Simulation summary

r2SCAN+rVV10 gives an unsupported (010) nanosheet comprising 6 cationic layers of antipolar Pbca-ZrO2 (indexed with a = 10.1 Å, b = 5.3 Å, c = 5.1 Å, 2 × (O → 2 F) per 51 Å² surface cell on each side) (remark: not checked against measurements) an effective coordination number in cation layer 1 from the surface, averaged over both faces of 6.0, an effective coordination number in cation layer 2 from the surface, averaged over both faces of 6.8 and an effective coordination number in cation layer 3 from the surface, averaged over both faces of 6.8.

r2SCAN+rVV10 gives a free-standing (110) film of 8 cation layers cut from monoclinic (P21/c) HfO2 (with 1 × (3 O replaced by 2 N) on each face per 38 Å² cell) (remark: not checked against measurements) an effective coordination number in cation layer 1 from the surface, averaged over both faces of 4.9, an effective coordination number in cation layer 2 from the surface, averaged over both faces of 6.4, an effective coordination number in cation layer 3 from the surface, averaged over both faces of 6.8 and an effective coordination number in cation layer 4 from the surface, averaged over both faces of 6.6.

r2SCAN+rVV10 gives a free-standing (111) film of 5 cation layers cut from monoclinic (P21/c) Hf0.5Zr0.5O2 (Hf and Zr in alternate planes, with 5 H2O taken up on each face per 49 Å² cell) (remark: not checked against measurements; some molecules are loosely bound and turn easily; sensitive to the arrangement of H) an effective coordination number CN_eff for cation plane 1, starting from the termination with the higher vacuum level of 6.7, an effective coordination number CN_eff for cation plane 2, starting from the termination with the higher vacuum level of 6.7, an effective coordination number CN_eff for cation plane 3, starting from the termination with the higher vacuum level of 6.7, an effective coordination number CN_eff for cation plane 4, starting from the termination with the higher vacuum level of 6.7 and an effective coordination number CN_eff for cation plane 5, starting from the termination with the higher vacuum level of 6.8.